{"compound": "Zn6S5Te", "space_group": "P3m1", "method": "EV93", "average electron effective mass [m0]": 0.21}
{"compound": "MoSnS2Se2", "space_group": "No. 187", "method": "r²SCAN+D3(BJ)", "atomic volume [Å³ per atom]": 21.5}